With DFT (LDA), we obtain for a bilayer of GaSe-type GaInSe2 (Se-In-Ga-Se from the bottom) on SnSe2 in AbC BccB stacking (anion positions in capital letters, lowest plane first, strained to remove the lattice mismatch) (remark: not checked against measurements) an energy relative to AbC AbbA stacking of 8.46 meV per unit cell, an interlayer spacing d (between the facing atomic planes) of 2.925 Å, an electrostatic potential difference (vacuum above minus vacuum below) of 330.0 mV, a rigid-layer shear mode frequency of 14.7 cm⁻¹ and a rigid-layer breathing mode frequency of 27.6 cm⁻¹.